Crystal & System & Method & Remark & log10(k$_f$/s⁻¹) at 200 °C & log10(k$_f$/s⁻¹) at 300 °C & log10(k$_f$/s⁻¹) at 400 °C \\
\hline
reaction MoHCp(CO)3* → MoHCp(CO)2* + CO* on Mo(110) precovered with 9.1 NH per nm² & periodic surface cell of 1.75 square nanometres & harmonic transition-state theory on RPBE//rev-vdW-DF2 & an adsorbed state may be short-lived; it may split as it lands; the layer has a lower arrangement that the search missed; may be too fast, as any rise to the separated fragments isn't counted & 11.4 & 11.7 & 11.9 \\
reaction Ti(N(CH3)2)3(Cp)* → Ti(N(CH3)2)3* + (Cp)* on Si-terminated C54-TiSi2(111) precovered with 4.4 I per nm² & periodic surface cell of 1.82 square nanometres & harmonic transition-state theory on RPBE//rev-vdW-DF2 & the layer rearranges into a higher form than its reference, and a lower one may exist; only an estimate, as no saddle converged; may be too fast, as any rise to the separated fragments isn't counted; the reactant is unbound in this method, so this means little & -19.0 & -13.8 & -10.1 \\